amorphous Ga-Zn oxide (Ga:Zn = 1:5), O atom (neighbours Zn at 1.82 Å (which has 3 O), Zn at 2.00 Å (4 O), Zn at 2.06 Å (4 O), Zn at 2.16 Å (4 O); 2.46 Å from the defect) at an O vacancy (charge +2; the missing O was bonded to 4 Zn; nearest metals Zn at 2.1 Å, Zn at 2.3 Å, Zn at 2.3 Å, Zn at 2.4 Å and Zn at 2.9 Å)
functional: r2SCAN
remark: not checked against measurements; a learned potential made the glass; without the cell's charged background, about 0.2 eV higher per unit of positive charge; with the core hole its sign may differ
initial-state O 1s core-level shift (CLS) from the mean O binding energy in the defect-free film: 0.49 eV
O 1s binding energy shift without final-state effects, relative to the same atom in the absence of the defect: 0.85 eV

Si, nitrogen–vacancy pair (VSi–NSi), charge 0, spin 1/2, about Cs symmetry, nucleus: Si with 4 Si at 2.36 Å, 3.8 Å from the atom with the most spin
functional: PBEsol on HSE06 geometries
remark: the isotropic part lacks core polarization
²⁹Si a_iso: -20.9 MHz
anisotropic HF interaction constant b for ²⁹Si (defined by A∥ = a + 2b): -4.36 MHz

amorphous Si3N4 with 4.3 NH2 and 4.3 NH per nm², reaction B2H6 → B2H6* (in which its B-H bond parts), 1.16 nm² cell
functional: ωB97M-V//r²SCAN+rVV10
remark: not checked against measurements; its edge-sharing tetrahedra may be unusually reactive; one patch of a glass that a learned potential made; other bonds change too; the slab has a lower form
reaction energy to the adsorbed products, relative to the separated reactants: -0.99 eV

a-In–Ga–Zn–O with cation ratio In:Ga:Zn = 2:1:3, In atom (bonded to 5 O and 1 H; to 6 O without the defect; 2.26 Å from the defect) at an O vacancy holding one H (charge +1; as H on metal; the missing O was bonded to 2 In and 1 Zn; nearest metals Zn at 1.8 Å, In at 2.0 Å, In at 2.3 Å, In at 3.3 Å and Zn at 3.5 Å)
functional: r2SCAN
remark: such values missed their lab check, which had only other elements; a learned potential made the glass
¹¹⁵In quadrupole coupling C_Q (eQV_zz/h): 312 MHz
quadrupolar asymmetry: 0.57

Cu [Fm-3m, no. 225], phosphorus interstitial (P_i), PH3 and H2 partial pressures of 1 bar each, compound formation neglected
functional: r²SCAN+rVV10 on rescaled r²SCAN geometries
remark: not checked against measurements
log10 of the equilibrium concentration of dissolved P in atoms per host atom at 100 °C: -29.8
log10 of the equilibrium concentration of dissolved P in atoms per host atom at 400 °C: -15.7
log10 of the equilibrium concentration of dissolved P in atoms per host atom at 800 °C: -9.1

Cu_5/SiO2(101) (α-cristobalite, 4.9 Si-CH3 nm⁻²), lowest-lying isomer found, unreacted with the support
functional: r²SCAN+rVV10
remark: this method missed its lab check
energy gain per atom on clustering of isolated adatoms (positive if clustering is favorable): 1.63 eV
E_(N−1) + E_1 − E_N (adsorbed clusters and isolated adatom): 1.94 eV
per-atom energy with the bulk metal as zero: 2.02 eV
binding energy per atom relative to free atoms (positive = bound): 2.12 eV
reaction energy for dissociation into adsorbed fragments of 3 and 2 atoms: 2.08 eV

3C-SiC [F-43m], Hf on C's site, charge +2, Hf relaxed off the site, like an interstitial beside a vacancy, no free-carrier scattering, 1e20 defects/cm³, 300 K, relaxation-time approximation
functional: r²SCAN + T-matrix and Boltzmann transport
remark: this method missed its lab check on dopants that give free carriers; the defect's scattering is probably a little low; may not be converged in the phonon mesh
cut-off frequency below which phonon modes account for 50% of the lattice heat conduction: 1.7 THz
mean free path below which phonons carry 50% of the heat: 2100 nm

C [Fd-3m], in biaxial tension in (100), equal strains in the plane, free along its normal
functional: r2SCAN
volumetric strain under a biaxial strain of 12%: 22.5 %
volumetric strain under a biaxial strain of 14%: 26.4 %
volumetric strain under a biaxial strain of 16%: 30.4 %
volumetric strain under a biaxial strain of 18%: 34.4 %
volumetric strain under a biaxial strain of 20%: 38.4 %
volumetric strain under a biaxial strain of 22%: 42.2 %

gas-phase dissociative ionization e⁻ + MoO2Cl2(NMe3) → MoOCl2(NMe3) + O⁺ + 2 e⁻
functional: B2GP-PLYP-D3(BJ)//ωB97X-D3(BJ)
remark: not checked against measurements; a ground state's spin is unsure
E_th (thermochemical, 0 K): 19.61 eV

TiN(001)/m-HfO2(010)/TiN(001) stack with 7.5 extra O atoms per nm², N atom (bonded to 5 Ti at 1.89 to 2.33 Å and 1 Al at 2.28 Å; bonded to the added Al; 0.3 Å into the electrode from the electrode's outer plane) at Al on N's site (in the electrode's outer plane) in a stack
functional: r²SCAN ΔSCF
remark: atoms' shifts narrowly missed their lab check; one small model of the interface; includes a wider rearrangement of the stack; atoms move off their sites
nitrogen 1s photoelectron binding energy E_b below the Fermi level, calibrated to one experimental reference line: 397.13 eV
ΔE_B(N 1s) relative to the electrode-interior average without the defect: 0.07 eV

an isolated pair of neutral O and Ne atoms, lowest electronic state found, relative to the separate atoms
functional: scalar-relativistic PBE0
remark: not checked against measurements
interaction energy at a separation of 2.2 Å: 0.135 eV
interaction energy at a separation of 2.4 Å: 0.048 eV
interaction energy at a separation of 2.6 Å: 0.014 eV

single Zn atom on suspended 1H-MoS2 monolayer with a 21.8° 5-7 tilt grain boundary having S-S bonds, adsorption minimum, periodically repeated 120-atom sheet
functional: HSE06+rVV10 on r²SCAN+rVV10 geometries
remark: the cell has a second, opposite boundary
highest occupied eigenvalue aligned to the electrostatic vacuum potential on the atom's side: -5.78 eV
absolute LUMO level on the vacuum scale, atom side: -5.41 eV

rutile TiO2, (110) film strained 25% of the way to the lattice of IrO2, space group Cmm2, the ideal rutile cell's axes a ≤ b, single domain at 0 K and fixed strain
functional: PBEsol
remark: the same calculation in r2SCAN+rVV10 missed its lab check; functionals disagree on whether it's polar; the cell is polar, so this may be a frozen ferroelectric's response; undoped rutile TiO2 comes out much too soft
effective out-of-plane k value over ±1 MV/cm: 285
P_ind normal to the film (E = 1 MV/cm): 25.15 μC cm⁻²
dielectric energy storage density under a field of 1 MV/cm perpendicular to the film: 12.42 J/cm³

GaN, fluorine interstitial (F_i), direction-averaged, q = -1, n_def = 1e20 cm⁻³, carrier-phonon scattering not included
functional: PBEsol (partly with r²SCAN force constants) + T-matrix and Boltzmann transport
remark: the same calculation in r2SCAN missed its lab check on dopants that give free carriers; the defect's scattering is probably a little low
lattice thermal conductivity at room temperature with defect scattering from force-constant changes only (defect mass neglected): 158 W/(m K)

TaN [P-6m2, no. 187], randomly distributed Ta vacancies, 6% of Ta sites, equivalent to 2.9 per 100 total lattice sites
functional: PBEsol
RMS atomic displacement from lattice sites: 0.06 Å
largest principal strain against the perfect crystal at equal volume (in any cell, uncertain by up to 2 points): 1.0 %

clean TiN(100), reaction Ru(EtCp)2 → C14H17Ru* + H* (by C-H scission, on the surface's metal atoms; Ru(EtCp)2 = bis(ethylcyclopentadienyl)ruthenium) at a full inhibitor layer of butyltrihydroxysilane (bound by Si(nBu)(OH)3 → SiC4H11O3* + ½ H2; 5.6 per nm²), lateral cell area 1.78 nm², under 10 Pa of gas
functional: transition-state theory on rev-vdW-DF2//r²SCAN+rVV10
remark: not checked against measurements; a surface atom is drawn up, over an unknown barrier; from a constrained structure, not a true saddle; its electronic state is in doubt; with estimated vibrations
log10 k_fwd (k_fwd in s⁻¹, adsorbed reactant) at 250 °C: -71.4